Crystal  Space group  Case  Method  Remark  Result
m-hafnia  -  Pd(Hf) defect, total magnetic moment 2 μB for q = +2 and 1 μB for q = +1  DD-r2SCAN  the host also self-traps holes; such values missed their lab check  vertical optical ionization energy, hole to the valence band, initial charge state +2 1.75 eV
ordered Sc0.125Al0.875N  Cm, No. 8  As(i) defect, atomically ordered alloy  r2SCAN with HSE06 band edges  a lower state may be missing; an unsure finite-size correction; such peaks were too low in GaN  luminescence peak if a centre of charge +3 captures an electron radiatively 1.35 eV
alpha-aluminum oxide  R-3c, No. 167  C(i) defect, net magnetization 0 μB (q = +2), 1 μB (q = +1), metastable geometry for q = +2  r²SCAN  the same atoms are lower as another defect; one charge is never the lowest (negative U); such energies were too low in their lab check  vertical electron photoionization energy of the defect in charge state +1 5.79 eV; vertical emission energy for recombination of a valence band hole with the defect in charge state +1 1.36 eV
isolated system of one neutral molybdenum atom and one neutral palladium atom  -  lowest electronic state found, relative to the separated-atom limit  scalar-relativistic MP2  not checked against measurements  interatomic potential at 1 Å 193.5 eV; interatomic potential at 1.1 Å 118.5 eV; interatomic potential at 1.2 Å 72.83 eV; interatomic potential at 1.3 Å 44.29 eV; interatomic potential at 1.4 Å 26.49 eV; interatomic potential at 1.5 Å 15.43 eV
tetragonal (P4mm) PbZr0.5Ti0.5O3(001) sandwiched between RuO2-terminated SrRuO3(001) electrodes under short-circuit conditions  -  17 cation planes thick, ending in PbO, ordered alloy, cubic perovskite SrRuO3 strained to fit the film, abrupt single-domain model  PBEsol on r2SCAN+rVV10 geometries  the same calculation in HSE06 missed its lab check; sensitive to spin  electron barrier height for polarization directed away from the interface 1.54 eV; Schottky barrier for electrons ΦBn (P toward the contact) 0.49 eV; hole barrier Φh at the interface with negative bound polarization charge 0.87 eV; hole barrier height for polarization directed toward the interface 1.92 eV
titanium nitride (TiN)  Fm-3m, No. 225  Ta(i) migration  r²SCAN  -  QTAIM charge of Ta in the ground-state configuration 2.06 e; μ(Ta) in the lowest-energy state 0.0 μ_B; ΔV_rel (ground state) 23.5 Å^3; nearest tantalum-nitrogen separation in the lowest-energy state 2.15 Å
O vacancy in a stack of amorphous Ta2O5 sandwiched between TiN(001) electrodes  -  interface #2, 2.1 Å from the electrode's outermost atomic layer, first shell of 2 Ta and 1 Ti, 8.6×10¹³/cm²  GGA-PBEsol  one site in one model  number of electrons transferred from the defect to the electrode (Bader) 0.39
clean Si(111)-2×2 with adatoms  -  band of the bend of SiH bonded to four Si (2 modes per cell) at the reacting site after the step SnH4(g) → SnH3* + H* (at an adatom and the nearest rest atom (bare Si and bare Si)), computational cell 1.5 nm² in area  rev-vdW-DF2  not checked against measurements; the product may have lower forms  IR band intensity per simulation cell (electric field along the surface normal) 0.0 km/mol
Rh(211) (stepped surface) with Zn on one top-plane Rh site  -  -  RPBE on rescaled rev-vdW-DF2 geometries  the same calculation in rev-vdW-DF2 missed its lab check on pure metals  substitution energy E_sub (Zn on the Rh site, elemental solid reference states) -1.27 eV; E_seg (vs. equivalent site 4.5 Å deep, negative when this site is preferred) -0.92 eV
gas-phase reaction Ir(acac)(CO)2 → Ir(CO)2 + acac  -  acac: acetylacetonate  a collision-limit estimate on PBE0-D3(BJ) with Lindemann falloff  not checked against measurements; spin-orbit coupling is treated only roughly  log10 of the upper-bound first-order rate constant (s⁻¹) at 300 °C under 100 Pa of N2 -18.8
4H-SiC(0001), with one H on each top Si atom, after replacing 6.1 H per nm² by F  -  removal of one surface atom as SiF4(g), periodic surface cell, 0.98 nm² in area  HSE06//r2SCAN+rVV10  not checked against measurements; an upper bound; on the hexagonally stacked one of this polytype's two terraces  removal energy of the most easily removed site found, with surface species providing any ligands 8.82 eV
dissociative ionization of gaseous P(NCO)3 to P(NCO)2⁺ + NCO + 2e⁻ by electron impact  -  -  ωB97M-V//ωB97X-D3(BJ)  not checked against measurements  thermodynamic energy threshold E_thr at 0 K 11.32 eV